Compound & Space group & System & Theory & Electron work function [eV] \\
\hline
Cu₂Mg & #194 & (101̄0) slab, thickness t = 8.5 Å & HISS & 3.64 \\